Computed values

Within DFT-r2SCAN, an In atom (bonded to 5 O; 2.86 Å from the defect) at interstitial H (charge -1; as H on metal; nearest metals In at 1.8 Å, Zn at 2.7 Å, In at 2.9 Å, In at 3.3 Å and Ga at 3.3 Å) in amorphous 10:1:1 indium-gallium-zinc oxide (remark: not checked against measurements; a learned potential made the glass; the structure isn't a minimum in HSE06; usually not the lowest form at this charge; without the cell's charged background, about 0.2 eV higher per unit of positive charge; with the core hole its sign may differ) is found to have an initial-state contribution to the In 1s binding energy shift from the average over In atoms in the defect-free film of -0.33 eV and an initial-state indium 1s core-electron binding energy minus that of the same atom without the defect of -0.01 eV.

An In atom (bonded to 6 O; 3.94 Å from the defect) at an O vacancy holding one H (charge +1; as H on metal; the missing O was bonded to 2 In and 2 Ga; nearest metals Ga at 1.9 Å, In at 2.3 Å, Ga at 2.4 Å, In at 2.5 Å and Ga at 3.4 Å) in amorphous In-Ga oxide (In:Ga = 3:1) was studied in DFT-r2SCAN (remark: not checked against measurements; a learned potential made the glass; the structure isn't a minimum in HSE06; includes a lasting rearrangement of the glass; without the cell's charged background, about 0.2 eV higher per unit of positive charge; with the core hole its sign may differ), where its initial-state contribution to the In 1s binding energy shift from the average over In atoms in the defect-free film equals 0.17 eV and its initial-state indium 1s core-electron binding energy minus that of the same atom without the defect equals 0.11 eV.

Within DFT-r2SCAN, an In atom (bonded to 5 O; 1.96 Å from the defect) at an O vacancy (charge +2; the missing O was bonded to 3 In and 1 Zn; nearest metals In at 2.0 Å, Zn at 2.3 Å, In at 2.4 Å, In at 2.7 Å and In at 3.5 Å) in amorphous In-Zn-O with In:Zn = 1:3 (remark: not checked against measurements; a learned potential made the glass; includes a lasting rearrangement of the glass; without the cell's charged background, about 0.2 eV higher per unit of positive charge; with the core hole its sign may differ) is found to have an initial-state contribution to the In 1s binding energy shift from the average over In atoms in the defect-free film of 0.38 eV and an initial-state indium 1s core-electron binding energy minus that of the same atom without the defect of 0.40 eV.

Within DFT-r2SCAN, an In atom (neighbours O at 2.02, 2.03, 2.18, 2.22 and 2.28 Å; nearest metal In at 3.23 Å; 2.66 Å from the defect) at interstitial H (charge +1; as a hydroxyl; nearest metals Zn at 2.4 Å, In at 2.7 Å, In at 2.7 Å, Zn at 2.9 Å and Zn at 3.0 Å) in amorphous In-Ga-Zn oxide (In:Ga:Zn = 2:1:3) (remark: not checked against measurements; a learned potential made the glass; without the cell's charged background, about 0.2 eV higher per unit of positive charge; with the core hole its sign may differ) is found to have an initial-state contribution to the In 1s binding energy shift from the average over In atoms in the defect-free film of 0.06 eV and an initial-state indium 1s core-electron binding energy minus that of the same atom without the defect of 0.30 eV.

An In atom (bonded to 5 O; 3.99 Å from the defect) at an O vacancy (charge 0; the missing O was bonded to 2 In, 1 Ga and 1 Zn; nearest metals Ga at 1.4 Å, In at 2.0 Å, In at 2.2 Å, Zn at 2.6 Å and Ga at 3.2 Å) in amorphous In-Ga-Zn oxide (In:Ga:Zn = 3:1:1) was studied in DFT-r2SCAN (remark: not checked against measurements; a learned potential made the glass; it may ionize in a larger cell; with the core hole its sign may differ), where its initial-state contribution to the In 1s binding energy shift from the average over In atoms in the defect-free film equals -0.29 eV and its initial-state indium 1s core-electron binding energy minus that of the same atom without the defect equals -0.18 eV.

Within DFT-r2SCAN, an In atom (bonded to 5 O; 2.26 Å from the defect) at an O vacancy holding one H (charge +1; as H on metal; the missing O was bonded to 4 In; nearest metals In at 2.1 Å, In at 2.2 Å, In at 2.3 Å, In at 2.8 Å and In at 3.8 Å) in amorphous In-Ga-Zn oxide (In:Ga:Zn = 4:1:1) (remark: not checked against measurements; a learned potential made the glass; without the cell's charged background, about 0.2 eV higher per unit of positive charge; with the core hole its sign may differ) is found to have an initial-state contribution to the In 1s binding energy shift from the average over In atoms in the defect-free film of 0.59 eV and an initial-state indium 1s core-electron binding energy minus that of the same atom without the defect of 0.36 eV.

Within DFT-r2SCAN, an In atom (bonded to 5 O; 3.53 Å from the defect) at an O vacancy holding two H (charge +2; as one H on metal and a hydroxyl; the missing O was bonded to 3 Ga; nearest metals Ga at 1.9 Å, Ga at 2.0 Å, Ga at 2.4 Å, In at 3.3 Å and Ga at 3.3 Å) in amorphous In-Ga oxide (In:Ga = 1:1) (remark: not checked against measurements; a learned potential made the glass; without the cell's charged background, about 0.2 eV higher per unit of positive charge; with the core hole its sign may differ) is found to have an initial-state contribution to the In 1s binding energy shift from the average over In atoms in the defect-free film of 0.09 eV and an initial-state indium 1s core-electron binding energy minus that of the same atom without the defect of 0.16 eV.

An In atom (bonded to 6 O; 2.33 Å from the defect) at an O vacancy (charge +2; the missing O was bonded to 4 In; nearest metals In at 2.2 Å, In at 2.3 Å, In at 2.4 Å, In at 2.8 Å and Zn at 3.2 Å) in amorphous In-Zn-O with In:Zn = 1:1 was studied in DFT-r2SCAN (remark: not checked against measurements; a learned potential made the glass; without the cell's charged background, about 0.2 eV higher per unit of positive charge; with the core hole its sign may differ), where its initial-state contribution to the In 1s binding energy shift from the average over In atoms in the defect-free film equals -0.25 eV and its initial-state indium 1s core-electron binding energy minus that of the same atom without the defect equals -0.07 eV.

Within DFT-r2SCAN, an In atom (bonded to 5 O; to 6 O without the defect; 2.80 Å from the defect) at an O vacancy (charge +2; the missing O was bonded to 2 In, 1 Ga and 1 Zn; nearest metals Ga at 1.6 Å, Zn at 2.1 Å, In at 2.6 Å, In at 2.8 Å and Zn at 3.4 Å) in amorphous 2:1:2 indium-gallium-zinc oxide (remark: not checked against measurements; a learned potential made the glass; without the cell's charged background, about 0.2 eV higher per unit of positive charge; with the core hole its sign may differ) is found to have an initial-state contribution to the In 1s binding energy shift from the average over In atoms in the defect-free film of 0.11 eV and an initial-state indium 1s core-electron binding energy minus that of the same atom without the defect of 0.37 eV.

Within DFT-r2SCAN, an In atom (bonded to 5 O; 2.78 Å from the defect) at interstitial H (charge +1; as a hydroxyl; nearest metals Zn at 2.3 Å, In at 2.6 Å, In at 2.7 Å, In at 2.7 Å and In at 2.8 Å) in amorphous In-Zn-O with In:Zn = 2:1 (remark: not checked against measurements; a learned potential made the glass; the structure isn't a minimum in HSE06; without the cell's charged background, about 0.2 eV higher per unit of positive charge; with the core hole its sign may differ) is found to have an initial-state contribution to the In 1s binding energy shift from the average over In atoms in the defect-free film of 0.23 eV and an initial-state indium 1s core-electron binding energy minus that of the same atom without the defect of 0.21 eV.

Within DFT-r2SCAN, an In atom (bonded to 6 O; 3.68 Å from the defect) at interstitial H (charge -1; as H on metal; nearest metals Ga at 1.6 Å, In at 2.1 Å, Ga at 2.8 Å, Ga at 2.8 Å and Ga at 2.8 Å) in amorphous In-Ga oxide (In:Ga = 1:2) (remark: not checked against measurements; a learned potential made the glass; usually not the lowest form at this charge; without the cell's charged background, about 0.2 eV higher per unit of positive charge; with the core hole its sign may differ) is found to have an initial-state contribution to the In 1s binding energy shift from the average over In atoms in the defect-free film of -0.41 eV and an initial-state indium 1s core-electron binding energy minus that of the same atom without the defect of 0.08 eV.

An In atom (bonded to 5 O; 3.92 Å from the defect) at an O vacancy holding two H (charge +2; as one H on metal and a hydroxyl; the missing O was bonded to 4 In; nearest metals In at 2.1 Å, In at 2.3 Å, In at 2.3 Å, In at 2.6 Å and Ga at 3.5 Å) in amorphous 3:1:2 indium-gallium-zinc oxide was studied in DFT-r2SCAN (remark: not checked against measurements; a learned potential made the glass; without the cell's charged background, about 0.2 eV higher per unit of positive charge; with the core hole its sign may differ), where its initial-state contribution to the In 1s binding energy shift from the average over In atoms in the defect-free film equals 0.21 eV and its initial-state indium 1s core-electron binding energy minus that of the same atom without the defect equals 0.22 eV.

An In atom (bonded to 4 O; to 5 O without the defect; 1.73 Å from the defect) at an O vacancy with one H 3.7 Å away (charge -1; as H on metal; the missing O was bonded to 1 In and 2 Zn; the metals nearest to the vacant site are In at 1.7 Å, Zn at 1.8 Å, Zn at 1.9 Å, Zn at 2.5 Å and Zn at 3.2 Å) in amorphous InGaZnO4 of low density (5.24 g/cm³) was studied in DFT-r2SCAN (remark: not checked against measurements; a learned potential made the glass; metals trap two of the electrons, and in HSE06 such forms are almost never as stable as charge +1; without the cell's charged background, about 0.2 eV higher per unit of positive charge; with the core hole its sign may differ), where its initial-state contribution to the In 1s binding energy shift from the average over In atoms in the defect-free film equals -0.15 eV and its initial-state indium 1s core-electron binding energy minus that of the same atom without the defect equals 0.20 eV.

An In atom (neighbours O at 2.04, 2.11, 2.23 and 2.25 Å; H at 1.89 Å; nearest metal In at 3.08 Å; 1.89 Å from the defect) at interstitial H (charge -1; as H on metal; nearest metals In at 1.9 Å, In at 2.0 Å, In at 2.9 Å, Zn at 3.1 Å and Zn at 3.4 Å) in amorphous In-Zn-O with In:Zn = 5:1 was studied in DFT-r2SCAN (remark: not checked against measurements; a learned potential made the glass; usually not the lowest form at this charge; without the cell's charged background, about 0.2 eV higher per unit of positive charge; with the core hole its sign may differ), where its initial-state contribution to the In 1s binding energy shift from the average over In atoms in the defect-free film equals 0.33 eV and its initial-state indium 1s core-electron binding energy minus that of the same atom without the defect equals -0.14 eV.

Within DFT-r2SCAN, an In atom (bonded to 6 O; 3.68 Å from the defect) at an O vacancy holding one H (charge +1; as H on metal; the missing O was bonded to 2 Ga and 1 Zn; nearest metals Ga at 1.9 Å, Ga at 1.9 Å, Zn at 2.3 Å, Zn at 3.6 Å and Zn at 3.7 Å) in amorphous 1:4:1 indium-gallium-zinc oxide (remark: not checked against measurements; a learned potential made the glass; without the cell's charged background, about 0.2 eV higher per unit of positive charge; with the core hole its sign may differ) is found to have an initial-state contribution to the In 1s binding energy shift from the average over In atoms in the defect-free film of -0.13 eV and an initial-state indium 1s core-electron binding energy minus that of the same atom without the defect of 0.19 eV.

An In atom (bonded to 5 O; 3.91 Å from the defect) at interstitial H (charge -1; as H on metal; nearest metals Zn at 1.6 Å, In at 1.8 Å, Zn at 2.3 Å, Zn at 3.3 Å and In at 3.4 Å) in amorphous In-Zn-O with In:Zn = 1:2 was studied in DFT-r2SCAN (remark: not checked against measurements; a learned potential made the glass; usually not the lowest form at this charge; without the cell's charged background, about 0.2 eV higher per unit of positive charge; with the core hole its sign may differ), where its initial-state contribution to the In 1s binding energy shift from the average over In atoms in the defect-free film equals 0.19 eV and its initial-state indium 1s core-electron binding energy minus that of the same atom without the defect equals -0.02 eV.

An In atom (bonded to 6 O; 2.83 Å from the defect) at an O vacancy holding two H (charge +2; as one H on metal and a hydroxyl; the missing O was bonded to 1 In and 2 Ga; nearest metals Ga at 1.8 Å, Ga at 2.0 Å, In at 2.6 Å, In at 3.3 Å and In at 3.3 Å) in amorphous In-Ga-O with In:Ga = 2:1 was studied in DFT-r2SCAN (remark: not checked against measurements; a learned potential made the glass; includes a lasting rearrangement of the glass; without the cell's charged background, about 0.2 eV higher per unit of positive charge; with the core hole its sign may differ), where its initial-state contribution to the In 1s binding energy shift from the average over In atoms in the defect-free film equals 0.43 eV and its initial-state indium 1s core-electron binding energy minus that of the same atom without the defect equals 0.15 eV.

An In atom (bonded to 6 O; to 5 O without the defect; 3.72 Å from the defect) at interstitial H (charge -1; as H on metal; nearest metals In at 1.9 Å, In at 2.0 Å, In at 2.8 Å, In at 3.0 Å and In at 3.3 Å) in amorphous-phase In2O3 was studied in DFT-r2SCAN (remark: not checked against measurements; a learned potential made the glass; usually not the lowest form at this charge; without the cell's charged background, about 0.2 eV higher per unit of positive charge; with the core hole its sign may differ), where its initial-state contribution to the In 1s binding energy shift from the average over In atoms in the defect-free film equals 0.28 eV and its initial-state indium 1s core-electron binding energy minus that of the same atom without the defect equals 0.05 eV.

An In atom (bonded to 5 O; to 6 O without the defect; 2.94 Å from the defect) at an O vacancy holding one H (charge -1; as H on metal; the missing O was bonded to 2 In and 2 Ga; nearest metals Ga at 1.6 Å, Ga at 1.7 Å, In at 2.5 Å, In at 2.9 Å and In at 3.5 Å) in amorphous In-Ga-Zn oxide (In:Ga:Zn = 3:2:1) was studied in DFT-r2SCAN (remark: not checked against measurements; a learned potential made the glass; metals trap two of the electrons, and in HSE06 such forms are almost never as stable as charge +1; includes a lasting rearrangement of the glass; without the cell's charged background, about 0.2 eV higher per unit of positive charge; with the core hole its sign may differ), where its initial-state contribution to the In 1s binding energy shift from the average over In atoms in the defect-free film equals 0.50 eV and its initial-state indium 1s core-electron binding energy minus that of the same atom without the defect equals 0.43 eV.

Within DFT-r2SCAN, an In atom (bonded to 5 O; 3.90 Å from the defect) at an O vacancy holding two H (charge 0; as two H on metals; the missing O was bonded to 2 In and 2 Zn; nearest metals Zn at 1.8 Å, In at 2.2 Å, In at 2.4 Å, Zn at 2.6 Å and Ga at 3.3 Å) in amorphous In-Ga-Zn oxide (In:Ga:Zn = 1:1:2) (remark: not checked against measurements; a learned potential made the glass; with the core hole its sign may differ) is found to have an initial-state contribution to the In 1s binding energy shift from the average over In atoms in the defect-free film of 0.19 eV and an initial-state indium 1s core-electron binding energy minus that of the same atom without the defect of 0.16 eV.

An In atom (bonded to 5 O; 3.47 Å from the defect) at interstitial H (charge -1; as H on metal; nearest metals In at 1.8 Å, Ga at 1.9 Å, Ga at 2.7 Å, Ga at 3.2 Å and In at 3.2 Å) in amorphous 2:1:1 indium-gallium-zinc oxide was studied in DFT-r2SCAN (remark: not checked against measurements; a learned potential made the glass; the structure isn't a minimum in HSE06; usually not the lowest form at this charge; includes a lasting rearrangement of the glass; without the cell's charged background, about 0.2 eV higher per unit of positive charge; with the core hole its sign may differ), where its initial-state contribution to the In 1s binding energy shift from the average over In atoms in the defect-free film equals 0.35 eV and its initial-state indium 1s core-electron binding energy minus that of the same atom without the defect equals -0.05 eV.

Within DFT-r2SCAN, an In atom (neighbours O at 2.07, 2.09, 2.16, 2.26, 2.27 and 2.36 Å; nearest metal Ga at 2.91 Å) in amorphous In-Ga-O with In:Ga = 1:5 (quenched sample no. 3, free of defects) (remark: not checked against measurements; a learned potential made the glass) is found to have an initial-state contribution to the In 1s binding energy shift from the average over In atoms in the defect-free film of -0.15 eV.